Computed values

- SnS-type single-layer SnSiSSe (top sublayer Si + Se, bottom sublayer Sn + S), after relaxation of an initially polar structure: r²SCAN (remark: not checked against measurements; the polarization's branch is taken from another method; another form is lower than the polar one) in-plane dipole moment per unit area (2D polarization) 513 pC/m, effective charge per metal atom averaged over the polar displacement 4.1 e